Calculated properties

Q: What does HSE06 hybrid DFT give for monoclinic SrSiS3 (C2/m, #12)?
A: The calculated band gap is 3.63 eV.

Q: What does r2SCAN meta-GGA give for tetragonal LaFeIrGe2 (I-4m2, #119)?
A: The calculated band gap is 0.00 eV.

Q: What does HSE06 hybrid DFT give for orthorhombic C12H12NaO12Yb (C2221, #20)?
A: The calculated band gap is 3.56 eV.

Q: What does HSE06 hybrid DFT give for trigonal CaAlSnH (P3m1, #156)?
A: The calculated band gap is 0.89 eV.

Task: estimate the HSE06 hybrid DFT result for Ag2PuF6 (Immm).
Answer: calculated band gap 2.66 eV

Q: What does HSE06 hybrid DFT give for triclinic Li2AgUCl8 (P-1, #2)?
A: The calculated band gap is 2.14 eV.

Q: What does HSE06 hybrid DFT give for tetragonal LaIr2GaSn (P4/nmm, #129)?
A: The calculated band gap is 0.00 eV.

Q: What does HSE06 hybrid DFT give for K2Te2O5 (P21/c)?
A: The calculated band gap is 4.63 eV.

Task: estimate the r2SCAN+rVV10 result for tetragonal KLiLaTe4 (P4/nmm, #129).
Answer: calculated band gap 0.00 eV

Task: estimate the r2SCAN+U result for trigonal RbCrW2O8 (P-3m1, #164).
Answer: calculated band gap 3.37 eV

Task: estimate the HSE06 hybrid DFT result for trigonal Cs3Li2UCl9 (P-3m1, #164).
Answer: calculated band gap 3.22 eV

Task: estimate the r2SCAN meta-GGA result for tetragonal La2RhPt3Sn4 (P-4m2, #115).
Answer: calculated band gap 0.00 eV

Task: estimate the r2SCAN meta-GGA result for orthorhombic AgCu2F5 (Cmcm, #63).
Answer: calculated band gap 0.76 eV

Task: estimate the HSE06 hybrid DFT result for triclinic HgGa2TeS3 (P1, #1).
Answer: calculated band gap 2.12 eV

Q: What does r2SCAN meta-GGA give for cubic Mg2Pd21P6 (Fm-3m, #225)?
A: The calculated band gap is 0.00 eV.

Q: What does HSE06 hybrid DFT give for weberite-type Na2NiGaF7?
A: The calculated band gap is 5.91 eV.

Task: estimate the HSE06 hybrid DFT result for Ti3NiPd3As4 (Pm).
Answer: calculated band gap 0.00 eV

Task: estimate the HSE06 hybrid DFT result for tetragonal SrRhIrSn2 (P4/nmm, #129).
Answer: calculated band gap 0.00 eV

Task: estimate the r2SCAN+rVV10 result for monoclinic CuMo6Te6 (C2/m, #12).
Answer: calculated band gap 0.00 eV

Task: estimate the HSE06 hybrid DFT result for monoclinic RhPoAt (C2/m, #12).
Answer: calculated band gap 0.18 eV

Task: estimate the HSE06 hybrid DFT result for rhombohedral zirconium ditelluride (ZrTe2) (R-3m, #166).
Answer: calculated band gap 0.00 eV

Q: What does HSE06 hybrid DFT give for LiSrLaTeO6 (F-43m)?
A: The calculated band gap is 5.54 eV.

Task: estimate the HSE06 hybrid DFT result for Ce3Ni2Si4 (C2/m).
Answer: calculated band gap 0.00 eV

Task: estimate the HSE06 hybrid DFT result for monoclinic Ag4SiSe4 (Cm, #8).
Answer: calculated band gap 0.96 eV

Q: What does HSE06 hybrid DFT give for Ba2AcPaN4 (P2/m)?
A: The calculated band gap is 0.46 eV.

Task: estimate the r2SCAN+rVV10 result for triclinic In2TaBr8 (P-1, #2).
Answer: calculated band gap 0.64 eV

Q: What does r2SCAN meta-GGA give for NiRhCu2 (C2/m)?
A: The calculated band gap is 0.00 eV.

Task: estimate the HSE06 hybrid DFT result for orthorhombic LiYb2InGe2 (Pnma, #62).
Answer: calculated band gap 0.00 eV

Q: What does r2SCAN+rVV10 give for monoclinic Rb3LaU2S6 (C2/m, #12)?
A: The calculated band gap is 0.06 eV.

Q: What does r2SCAN meta-GGA give for monoclinic Sr3Pd2P4 (C2/m, #12)?
A: The calculated band gap is 0.00 eV.

Task: estimate the r2SCAN meta-GGA result for tetragonal Mg2Rh2AgZn5 (P4/mbm, #127).
Answer: calculated band gap 0.00 eV

Task: estimate the HSE06 hybrid DFT result for orthorhombic BaCaZnP2 (Cmc21, #36).
Answer: calculated band gap 0.63 eV